Computed values

Calculations on an O atom (bonded to 1 In and 2 Ga; 2.45 Å from the defect) at interstitial H (charge -1; as H on metal; nearest metals In at 1.8 Å, In at 2.0 Å, Ga at 2.7 Å, Ga at 2.9 Å and Ga at 3.0 Å) in In-Ga-O in the amorphous phase (In:Ga at. ratio 1:2) with LAK on r2SCAN geometries (remark: such values missed their lab check; a learned potential made the glass; usually not the lowest form at this charge; the sign means little, as η is near 1) yield an oxygen-17 quadrupolar coupling C_Q of -3.99 MHz. With HSE06 on r2SCAN geometries, we obtain for an O atom (bonded to 3 In and 1 Zn; 2.25 Å from the defect) at interstitial H (charge -1; as H on metal; nearest metals In at 1.7 Å, In at 2.5 Å, In at 3.1 Å, In at 3.3 Å and In at 3.4 Å) in In-Zn-O in the amorphous phase (In:Zn at. ratio 5:1) (remark: such values missed their lab check; a learned potential made the glass; usually not the lowest form at this charge; includes a lasting rearrangement of the glass) an oxygen-17 quadrupolar coupling C_Q of 4.06 MHz. Calculations on an O atom (bonded to 3 Ga at 1.88 to 1.90 Å) in amorphous In-Ga-Zn-O (In:Ga:Zn = 1:4:1) (pristine, quenched model 6) with DFT (r2SCAN) (remark: such values missed their lab check; a learned potential made the glass) yield an oxygen-17 quadrupolar coupling C_Q of 6.22 MHz and an asymmetry parameter of the nuclear quadrupole interaction of 0.30. Calculations on an O atom (bonded to 2 In and 2 Ga; 2.86 Å from the defect) at an O vacancy with one H 4.1 Å away (charge -1; as H on metal; the missing O was bonded to 3 In and 1 Ga; the metals nearest to the vacant site are In at 1.6 Å, In at 1.7 Å, In at 2.5 Å, In at 3.3 Å and In at 3.4 Å) in amorphous In-Ga-Zn oxide (In:Ga:Zn = 4:1:1) with HSE06 on r2SCAN geometries (remark: such values missed their lab check; a learned potential made the glass; it may ionize in a larger cell; metals trap two of the electrons, and in HSE06 such forms are almost never as stable as charge +1) yield an oxygen-17 quadrupolar coupling C_Q of 3.97 MHz.